| compound | symmetry | case | measured | theory | remark | surface energy [J/m2] |
|---|---|---|---|---|---|---|
| rock-salt TaC(001) | - | 8.9 Å thick film | TaC (phase not stated): mean surface energy 1.29 J/m² (1373 K) | MS2 | doubtful: it includes the strain energy of another functional's geometry | 1.8 |
| ordered GeS0.2Te0.8(010) | Cm, no. 8 | 6.1 Å thick film | - | r2SCAN meta-GGA | doubtful: it includes the strain energy of another functional's geometry | 0.3 |
| orthorhombic Bi2Se3(001) | Pnma, no. 62 | 22.9 Å thick film | - | DFT (PBE) | - | 0.2 |
| D03 Fe3Si(110) | - | 5.9 Å thick film | - | MACE-MPA-0 (machine-learned potential) | - | 2.2 |
| PdNiSi2(010) | Pmc2_1, no. 26 | 5.8 Å thick film | - | DFT (PBEsol) | - | 2.0 |
| cubic BSb(110) | - | 3.7 Å thick film | - | PET-OMAD-S (machine-learned potential) | - | 1.1 |
| PdNi | P-6m2 | (11-20) surface, 9.3 Å film | - | EAM (force field) | - | 1.7 |
| Zr2NbCN2(010) | Imm2, no. 44 | 6.8 Å thick film | - | r2SCAN meta-GGA | - | 1.5 |